When ZrTi3N4 in Pm-3m is calculated with r²SCAN, the magnetic moment is 0.00 μB per atom.

When MgTi3Se6 in C2/m is calculated with r²SCAN+rVV10 (remark: the magnetic order is undecided), the magnetic moment is 0.00 μB per atom.

When Fr2BiCu3F11 in Cm is calculated with r²SCAN+U (remark: the magnetic order is undecided), the magnetic moment is 0.00 μB per atom.

We ran r²SCAN on Bi4MnFe3O12 in Cc and found that its magnetic moment is 0.00 μB per atom.

When AuRuO2 in Cmc2_1 is calculated with r²SCAN, the magnetic moment is 0.00 μB per atom.

When Cu3MnTc4O12 in Im-3 is calculated with r²SCAN+U+rVV10, the magnetic moment is 0.00 μB per atom.

When BiOF in P4_122 is calculated with r²SCAN, the magnetic moment is 0.00 μB per atom.

When Cu2SnPS4F in P2 is calculated with r²SCAN+rVV10, the magnetic moment is 0.00 μB per atom.

We ran r²SCAN on Ba3Ca2O5 in C2/m and found that its magnetic moment is 0.00 μB per atom.

When Ba2Ti2Te5 in Pm is calculated with r²SCAN (remark: the magnetic order is undecided), the magnetic moment is 0.22 μB per atom.

We ran r²SCAN+rVV10 on ScGaSb2 in Pmm2 and found that its magnetic moment is 0.00 μB per atom.

We ran r²SCAN on Sr5CaRu3H18 in P3m1 and found that its magnetic moment is 0.00 μB per atom.